First-principles data

We ran r2SCAN+rVV10 on the reaction Si-H* + EtOH → Si-OEt* + H2 (EtOH = ethanol) on Si(100)-(2×1) with H-Si-Si-H surface dimers (one H per dimer atom) (surface cell area 1.18 nm²) (remark: this method missed its lab check on barriers) and found that its surface reaction barrier starting from the adsorbed state is 1.42 eV and its apparent barrier (transition state vs. separated reactants) is 1.09 eV. When the reaction O-H* + Mo(MeCp)(CO)2(NO) → O-Mo(CO)2(NO)* + MeCpH (Mo(MeCp)(CO)2(NO) = dicarbonyl(methylcyclopentadienyl)(nitrosyl)molybdenum) on methylated amorphous SiO₂ with 2.8 Si-CH₃/nm² and 1.4 OH/nm² (model of SiOCH) (surface cell area 1.45 nm²) is calculated with optB88-vdW//r2SCAN+rVV10 (remark: r2SCAN+rVV10 missed its lab check on barriers; one patch of a glass that a learned potential made; the slab may have a lower form), the surface reaction barrier starting from the adsorbed state is 1.35 eV and the apparent barrier (transition state vs. separated reactants) is 0.31 eV.